First-principles data

Calculations on Ag on C's site in C (space group Fd-3m) (in its lowest form at each charge) with DD-r²SCAN (remark: the spin is unsure) yield a (1+/0) donor level above the valence band of 1.55 eV, a shift per unit pressure of the (+1/0) defect level measured from the valence band edge, E_T − E_V of 3 meV/GPa and a pressure coefficient of the energy separation from the (+1/0) level up to the CBM of 3 meV/GPa.
With PBE0-D3(BJ)//ωB97X-D3(BJ), we obtain for the gas-phase electron-impact dissociative ionization CoOI + e⁻ → I⁺ + CoO + 2e⁻ (remark: not checked against measurements; includes a large, rough spin-orbit shift) a 0 K thermochemical limit for the reaction of 13.29 eV.
With r²SCAN+rVV10, we obtain for an anatase TiO2 supercell of 8 formula units with 4 Ti replaced by Ga and 2 O vacancies (lowest arrangement found, stress-free, space group P1) (remark: not checked against measurements; the anatase cell is probably only metastable; the anatase cell is partly reconstructed) a min. lattice const. of 3.371 Å, a middle lattice parameter of 3.749 Å, a longest unit-cell edge of 10.041 Å, a V_f.u. of 31.72 Å³ and a maximum displacement d_max from ideal sites of 1.45 Å.
Calculations on a near-interface N dangling bond with three Ga back bonds for SiO2 on polar-oriented GaN (0.8 Å into the GaN from interface 2, the N face, (000-1), of GaN against SiO2, total charge 0, reaction: N• + H2 → N-H + H) with HSE06 (remark: one path at one site in one model; the reactants have a lower arrangement; not checked against measurements) yield an initial-state energy relative to the isolated neutral dangling bond and gas-phase H2 of 0.66 eV.
Calculations on S at the coincidence boundary between Ir (111) and TiN (001) (substituting on the most open Ir site, one solute atom per 1.02 nm², matched at 16:11 surface cells, rotated by 4.3°, TiN strained by 3.6% and 0.3%) with r2SCAN (remark: not checked against measurements; an idealized interface, with no sites tried inside the TiN) yield an energy of the segregated solute minus that of the solute on a substitutional site in bulk Ir of -0.94 eV.
With r²SCAN+rVV10, we obtain for polar orthorhombic (Pca21) ZrO2 with Mg on 3.12% of the cation sites and compensating vacancies on 1.56% of the O sites ((111) film at 0% biaxial strain, one quasi-random Zr31MgO63 cell) a mean Born effective charge on Mg atoms of 2.28 e, a mean Born effective charge on Zr atoms of 5.34 e and a mean Born effective charge on O atoms of -2.66 e.
With HSE06-D3(BJ)//r²SCAN+rVV10, we obtain for the reaction Al(SCH3)* + CH3SH(g) → Al(SCH3)2* + H* (on O) at a top Al atom (originally bonded to 3 O) on clean α-Al2O3(0001) (1.37 nm² cell) (remark: not checked against measurements) an energy change on ligand uptake of -2.27 eV.
With r2SCAN, we obtain for an In atom (with a share of the trapped electrons; neighbours O at 2.14, 2.18 and 2.29 Å; nearest metal In at 2.84 Å; 3.81 Å from the defect) at an O vacancy holding one H (charge -1; as H on metal; the missing O was bonded to 1 In, 1 Ga and 2 Zn; nearest metals Zn at 1.6 Å, Zn at 1.9 Å, Ga at 2.2 Å, In at 2.6 Å and Ga at 3.0 Å) in a-InGaZnO4 cooled at a rate of 3 × 10¹² K/s (remark: not checked against measurements; a learned potential made the glass; metals trap two of the electrons, and in HSE06 such forms are almost never as stable as charge +1; without the cell's charged background, about 0.2 eV higher per unit of positive charge; with the core hole its sign may differ) an initial-state chemical shift of the In 1s binding energy from its mean in the defect-free film of 0.33 eV and an In 1s binding energy shift without final-state effects, relative to the same atom in the absence of the defect of 0.39 eV.
With HSE06 + Boltzmann transport with a constant relaxation time, we obtain for Rh4LuB4 (space group P42/nmc) (r2SCAN structure) (remark: the same calculation in r2SCAN missed its lab check on Hall coefficients for a constant mean free path) a low-field Hall coefficient R_0 for H ∥ a at T = 295 K of -1.09 ×10⁻¹⁰ m³/C, an ordinary Hall resistivity per unit field ρ_H/B at 295 K for weak B along c (negative for electron-like conduction) of -2.96 ×10⁻¹⁰ m³/C and an orientationally averaged weak-field ordinary Hall coefficient at 295 K of -1.72 ×10⁻¹⁰ m³/C.
Calculations on a F interstitial in BN (space group F-43m) (in the lowest form on its migration path) with r2SCAN (remark: depends on the cell's size; not checked against measurements) yield a diagonal component of the isotropic elastic dipole tensor, P_11 = P_22 = P_33 (charge state -1, E_F at VBM, positive for lattice expansion) of 29.1 eV.
With r²SCAN+rVV10, we obtain for AlCl3 on the clean (001) surface of tetragonal β-Mo2N-type W2N (coverage 0.68 per nm², intact) (remark: the surface is metastable, as it has a lower form; at best metastable, as a reacted form is lower in r2SCAN+rVV10) a net Bader charge of the adsorbate of -0.33 e and a Δφ upon adsorption of 0.36 eV.
Calculations on the gas-phase reaction Se(OEt)2 → SeH(OEt) + MeCHO with PBE0-D3(BJ) (remark: not checked against measurements) yield a 298 K reaction enthalpy of 22.3 kJ/mol and a reaction entropy at 298 K and 1 bar of 183 J/(mol K).